{"compound": "Ba₆Pt₂Au", "space_group": "P3̄1m", "system": "lanthanum substituting for barium (La_{Ba}), 1 in 18", "method": "vdW-DF-cx", "density of states within about 0.4 eV of the Fermi energy [states/eV per atom]": 0.579}
{"compound": "La₂Ta₄Si₃GeC₂", "space_group": "I4mm", "method": "r²SCAN", "atomic volume [Å³/atom]": 17.7}